Computed values

SrCaHg4 (Cm)
functional: r2SCAN-L
remark: doubtful: the reference from which the result counts may be unsound
mixing enthalpy with respect to Imma CaHg2 and Imma SrHg2: 8.614 meV/atom